First-principles data

Q: What does RPBE ΔSCF on r²SCAN+rVV10 geometries give for a surface Rh atom (bonded to 9 Rh, and to Si of the adsorbate; 0.1 Å above the adsorbate-free surface's top heavy atom) beside the adsorbed product of the step SiCl4 → SiCl3* + Cl* on bare Rh(111) (coverage 1.01 per nm²) (remark: its lab check passed, but had no case like this; the product may have lower forms)?
A: The Rh 3d5/2 core-level binding energy (CLBE, Fermi-level reference, aligned to one measured peak) is 307.16 eV and the XPS chemical shift of Rh 3d5/2 from the substrate component is -0.06 eV.

Task: estimate the PBEsol on HSE06 geometries result for the complex formed by a C dopant on an O site and an Y dopant on a Hf site (C_O–Y_Hf) in ferroelectric orthorhombic HfO2 (S = 1/2 center of charge 0 and roughly C1 symmetry, on the O site coordinated by 4 Hf at 2.18 Å on average) (remark: the electron may be partly the host's own).
Answer: spin population summed over all C atoms 0.60 electrons, spin population summed over all Hf atoms 0.10 electrons, spin population summed over all O atoms 0.27 electrons and spin population summed over all Y atoms 0.03 electrons